Computed values

Formula & Space group & Case & Theory & Lowest zone-centre optic mode frequency (negative when imaginary) [1/cm] \\
\hline
selenium dioxide & P4$_{2}$/mbc & applied [110]–[001] shear of +1.5% & HSE06+D3(BJ) & 45.65 \\
BaCaBeSb2 & Cmc21 & at 0.5 GPa & PET-MAD-S 1.6+D3(BJ) (machine-learned potential) & 58.33 \\